Calculated properties

Task: estimate the HSE03 result for a sheet of SnSe2 (on the lattice of SnS2).
Answer: electron affinity 4.96 eV